Simulation summary

MgBi2O6 (space group P-421m)
functional: SCAN
remark: doubtful: it includes the strain energy of another functional's geometry
energy relative to the P42/mnm order: 105.8 meV/atom

Ta2CuO6 (space group #113)
functional: SevenNet-l3i5 (machine-learned potential)
energy relative to the P42/mnm order: 0.593 meV/atom

VRu2O6 (space group #65)
functional: HSEsol
remark: doubtful: it includes the strain energy of another functional's geometry
energy relative to the P42/mnm order: -15.63 meV/atom

Ta2PdO6 (space group #65)
functional: SevenNet-0 (machine-learned potential)
energy relative to the P42/mnm order: 54.84 meV/atom

Mn6C2O (space group #65)
functional: HSE12
remark: doubtful: it includes the strain energy of another functional's geometry
energy relative to the P42/mnm order: -73.11 meV/atom